At the vdW-DF3-opt2 level, SnIrBr (P2_13, No. 198) shows an enthalpy of formation of -0.14 eV per atom.
At the DFT (PBEsol) level, KGaO2 (P2_12_12_1, No. 19) shows an enthalpy of formation of -1.89 eV per atom.